Simulation summary

Task: estimate the WC result for MgRu2Al3 (P4/mmm).
Answer: calculated band gap E$_g$ 0.00 eV

Task: estimate the GGA-PBEsol result for Hg$_4$MgSe$_4$Te (I$\bar{4}$m2, No. 119) (+1.2% biaxial strain in the (001) plane) (remark: without LO-TO splitting).
Answer: ω$_{max}$(Γ) 271 1/cm

Task: estimate the DFT-LDA result for InAl2N3 (P-3m1).
Answer: calculated band gap E$_g$ 2.33 eV

Q: What does PET-OMat-S (machine-learned potential) give for In$_2$AuCa$_3$ (P4/mmm, No. 123) (remark: doubtful: it relaxed to a cell whose proportions differ from the given one's by over 8%)?
A: The mean atomic volume is 27.1 Å³/atom.

Task: estimate the DFT-LDA result for VCu$_2$S$_4$ (P$\bar{4}$2m, No. 111) (+2.4% biaxial strain in the (001) plane).
Answer: mean atomic volume 19.5 Å³/atom

Task: estimate the r²SCAN+rVV10 result for FeSr$_2$O$_2$F$_2$ (I4/mmm, No. 139).
Answer: DOS near E$_F$ (about ±0.2 eV) 0.103 states/eV per atom, degree of spin polarisation around E$_F$ -48.56 % and max. atomic spin moment m$_s$ 3.340 Bohr magnetons

Task: estimate the PET-MAD-S 1.6 (machine-learned potential) result for In$_5$Cl$_2$Br$_3$ (C2/m, No. 12).
Answer: isotropic shear modulus μ (Hill approximation) 4.70 GPa, Hill Young's modulus E$_H$ 13.04 GPa, largest normal-mode wavenumber at the simulation cell's Brillouin-zone center 123.7 1/cm, Poisson's ratio (Hill) 0.389, aggregate compressional wave velocity V$_P$ 2.457 km s⁻¹ and v$_t$ (polycrystal) 1.048 km s⁻¹

Task: estimate the GGA-PBEsol result for ZnCaOSe (P6$_3$mc, No. 186) (on the lattice of CaZnOS) (remark: without LO-TO splitting).
Answer: ω$_{max}$(Γ) 628 1/cm

Task: estimate the PET-OMAD-S (machine-learned potential) result for Mg4TeO7 (R3) (remark: doubtful: the cell and its end members may not have kept one structure).
Answer: MgO$_2$–MgTe$_2$ mixing energy (Pa$\bar{3}$ endmembers as reference) 238.9 meV per atom

Q: What does SevenNet-l3i5 (machine-learned potential) give for In$_9$Al$_3$Ru$_4$ (P1, No. 1)?
A: The mean atomic volume is 21.5 Å³/atom.

Task: estimate the PBEsol+SOC result for Au$_3$W$_2$Nb (P4/mmm, No. 123) (on the lattice of NbW2Ir3).
Answer: DOS near E$_F$ (about ±0.2 eV) 0.933 states/eV per atom

Task: estimate the M06-SX result for PdIrO$_4$ (Cmmm, No. 65) (+0.75% biaxial strain in the (001) plane).
Answer: calculated band gap E$_g$ 0.00 eV

Q: What does GGA-PBEsol give for Ru$_6$NbTi (P4/mmm, No. 123) (remark: without LO-TO splitting)?
A: The ω$_{max}$(Γ) is 233 1/cm.

Q: What does LAK give for Al$_3$GaAs$_2$PSb (Pm, No. 6)?
A: The mean atomic volume is 24.6 Å³/atom.

Measurements on PbSe (Fm-3m) find a = 6.14 Å (rock salt, 298 K) and a density of 8.15 g/cm³ (300 K).
Q: What does GGA-PBEsol give for B1 PbSe?
A: The unit-cell parameter a is 6.103 angstrom, the ρ is 8.362 g/cm³, the average nearest-neighbor distance ⟨d$_{NN}$⟩ is 3.051 angstrom, the shortest Se–neighbor distance in the first coordination shell is 3.051 angstrom and the longest Se bond length in the first coordination shell is 3.051 angstrom.

Q: What does PET-OMAD-S (machine-learned potential) give for SnHfO$_4$ (I$\bar{4}$m2, No. 119) (+0.8% biaxial strain in the (110) plane)?
A: The mean atomic volume is 13.9 Å³/atom.